DFT results

When LiAgF4 (P21/c) (+4.5% uniaxial strain along [100]) is calculated with PBE+D3(BJ) (remark: doubtful), the direction-averaged hole mass mh (harmonic mean) is 6.391 m_0.
When CaB2SnO6 (R-3) (at 12 GPa) is calculated with DFT (PBE), the direction-averaged hole mass mh (harmonic mean) is 2.434 m_0.
When Nb2Se5 (Pbam) is calculated with r2SCAN meta-GGA (remark: doubtful: the gap is so narrow that the bands may be inverted), the direction-averaged hole mass mh (harmonic mean) is 0.485 m_0.
We ran DFT (PBE) on Ti2SrPbO6 (P4mm) and found that its direction-averaged hole mass mh (harmonic mean) is 1.528 m_0.
We ran DFT-LDA on AlGa2ScN4 (Cmm2) and found that its direction-averaged hole mass mh (harmonic mean) is 0.447 m_0.
We ran DFT (PBE) on KSn3P3 (Pnma) (-3.6% uniaxial strain along [010]) and found that its direction-averaged hole mass mh (harmonic mean) is 0.713 m_0 and its uniaxial stress (tension positive) is -2.511 GPa.
We ran DFT (PBE) on In2CdSe4 (Aem2) (lattice fixed to that of ZnIn2Se4) (remark: doubtful) and found that its direction-averaged hole mass mh (harmonic mean) is 0.565 m_0.
We ran DFT (PBEsol) on hexagonal Na3Sb (P63/mmc) and found that its direction-averaged hole mass mh (harmonic mean) is 0.187 m_0.